First-principles data

crystal, symmetry, system, method, remark, result
In2Ga4P3Sb3, P3m1, "Al dopant on a Ga site (next to 3 P and 1 Sb), 6.25% Al substitution", r²SCAN, -, cell parameter a 4.199 Å; c-axis lattice parameter 20.71 Å; average distance from the dopant site to its 4 nearest neighbors 2.543 Å; ΔV_atom/V_atom 0.021 %
B5As3Sb2, C2, "(100)-oriented surface, 11.7 Å thick film", r2SCAN+D3(BJ), -, surface formation energy 1.92 J m⁻²
Co-Pt compound Co2Pt, C2/m, -, r²SCAN, -, mean atomic volume 12.6 Å3/atom
In2Ga3P2Sb3, Cm, "Mg dopant on an In site (next to 2 P and 2 Sb), on 1 of 6 sublattice sites", r2SCAN+D3(BJ), doubtful: it includes the strain energy of another functional's geometry, energy of substitution -0.32 eV
La-Pd-Ag-In compound LaPdAg2In4, R-3m, -, r²SCAN, -, cell parameter a 4.671 Å; c-axis lattice parameter 28.59 Å; theoretical density 8.487 g/cc; average nearest-neighbour interatomic distance 2.882 Å; smallest interatomic separation 2.790 Å
Mn-Co compound MnCo3, I4/mmm, "(100)-oriented surface, 5.2 Å thick film", r²SCAN, -, net magnetization 2.29 μB/atom
TlCrO2Cl2, Pmm2, "two-dimensional crystal, 1L", r2SCAN+rVV10, -, calculated bandgap 1.22 eV
BaZnSe2, P42/m, "(101) surface, 4.3 Å film", PET-OMat-S (machine-learned potential), -, surface formation energy 0.28 J m⁻²
cesium thallium titanium bromide (Cs2TlTiBr6), I4/mmm, "Se dopant on a Br site, on 1 of 18 sublattice sites", PBEsol+DMFT, -, largest persistent d-electron local moment in the paramagnet 1.016 μB; largest instantaneous d-shell magnetic moment 1.477 μB
MgRh3In2, P-3m1, -, HISS, -, density of states within about 0.4 eV of the Fermi energy 0.224 states/eV per atom
Zn7Se6Te, Imm2, "neutral Se monovacancy (site 2 of 3), supercell of 28 atoms", HSE06, -, calculated largest spacing between adjacent energy levels near the Fermi level 1.694 eV; calculated gap between the highest occupied and lowest unoccupied levels 1.694 eV
ordered In0.6Al0.4N, R-3m, "neutral In monovacancy (site 1 of 2), 40-atom supercell, elemental reference states", TM, doubtful: it includes the strain energy of another functional's geometry, energy of formation 4.22 eV
HfW2RuO8, Cmm2, "(010) surface, 6.9 Å film", PBEsol+DMFT, -, calculated bandgap 0.00 eV
platinum aluminum silicide (PtAl4Si), R-3m, "neutral Si self-interstitial, supercell of 24 atoms", LDA, doubtful, density of states within about 0.4 eV of the Fermi energy 0.270 states/eV per atom
TlMo2O2Cl7, P-1, "Sc dopant on a Mo site (5-fold site), on 1 of 8 sublattice sites", DD-RSH-CAM, -, calculated largest spacing between adjacent energy levels near the Fermi level 1.514 eV; calculated gap between the highest occupied and lowest unoccupied levels 1.494 eV; net spin magnetic moment per cell 5 μB
LiAg3Br4, I-42m, "Zn substituting for Li, 1 in 4", PET-OMat-S+D3(BJ) (machine-learned potential), -, energy of substitution 2.49 eV
molybdenum tetrabromide (MoBr4), C2/m, -, HISS, -, highest spin moment of any atom 0.937 μB
NiCu5Al2, P4/mmm, "neutral Ni-on-Cu antisite (next to 4 Al, 6 Cu and 2 Ni), 32-atom cell", HSE03, -, density of states within about 0.4 eV of the Fermi energy 0.300 states/eV per atom
ordered Zr0.5Ti0.5O2, I4_1md, "(110)-oriented surface, 9.4 Å thick film", LDA, -, EA 4.78 eV
hafnium niobium vanadium nitride (HfNb2VN4), P3m1, "neutral Hf-on-Nb antisite defect (site 1 of 2), 32-atom supercell, elemental reference states", MACE-MPA-0 (machine-learned potential), -, energy of formation -1.20 eV
GeBiGaTe4, C2/m, -, r2SCAN+SOC, doubtful: it includes the strain energy of another functional's geometry, ΔH_f -0.11 eV/atom
Hf-Cu-In compound HfCu8In3, Cm, "Zn dopant on an In site (next to 12 Cu, 3 Hf and 1 In), on 1 of 9 sublattice sites", PBEsol, -, density of states within about 0.4 eV of the Fermi energy 0.250 states/eV per atom
Hf5C4N, I4/m, -, PET-OMat-S (machine-learned potential), without LO-TO splitting, highest optical phonon frequency at Γ 627 cm-1
cadmium oxide (CdO), R3m, "F dopant on an O site (site 1 of 3), on 1 of 12 sublattice sites", LDA, -, calculated gap between the highest occupied and lowest unoccupied levels 0.000 eV